Formula, Symmetry, Case, Method, Remark, Result
SnGeSi2O8, Cmmm, "neutral O vacancy (next to 1 Ge and 2 Si), 24-atom supercell", HSE06@PBE, -, calculated widest DOS gap near the Fermi level EF 3.925 eV; calculated highest occupied to lowest unoccupied eigenvalue gap 3.925 eV
InGa2P2Sb, I-4m2, -, DFT-PBEsol, -, lattice parameter a 4.104 Å; cell length c 17.46 Å; calculated density 4.945 g/cm^3; mean nearest-neighbour (NN) spacing 2.466 Å; shortest interatomic distance 2.414 Å
Ga3Al2As4Sb, Imm2, -, DFT-PBE, -, lowest optical phonon frequency at Γ (imaginary shown as negative) 51.80 cm^-1
Hf3Si3N8, C2, -, PET-MAD-S 1.6 (machine-learned potential), -, E_form -1.41 eV atom⁻¹
(11-20) Pt3NiAl6 surface, P3m1, 8.3 Å thick layer, DFT (r2SCAN), doubtful, density of electronic states g(E) within roughly 0.2 eV on either side of the Fermi level 0.380 states/eV per atom
SiSn, Cm, "substitutional In impurity at the Si site (site 5 of 5), on 1 of 15 sublattice sites", DFT (r2SCAN), -, lattice parameter a 7.420 Å; lattice constant b 4.288 Å; cell length c 17.56 Å; average nearest-neighbor distance at the 4-coordinate dopant site 2.752 Å; lattice volume change on a per-atom basis 1.639 %
Ti2CrN3, Immm, "substitutional Bi impurity at the Ti site, with 10% bismuth", DFT-PBEsol, -, density of electronic states g(E) within roughly 0.4 eV on either side of the Fermi level 0.393 states/eV per atom; degree of spin polarisation around EF -7.39 %; net magnetic moment of the simulation cell (spin only) 9.244 μ_B; maximum site-projected spin moment 1.835 μ_B
TiIrSi2, Pmn21, -, DFT-PBE, -, volume per atom 14.3 Å³ per atom
(110) L10-ordered MnGa surface, -, 7.6 Å thick layer, DFT-PBEsol, -, specific surface energy 1.74 J/m²
Cd2I2BrCl, -, sheet, DFT (r2SCAN), -, electron affinity (EA) 3.74 eV
(100) InBiGaAlSb4 surface, I-4, 12.8 Å thick layer, DFT-PBEsol, -, specific surface energy 0.28 J/m²
(100) Fe5Ni2 surface, C2/m, 12.2 Å thick layer, DFT-PBEsol, -, magnetic moment per atom 1.97 μ_B/atom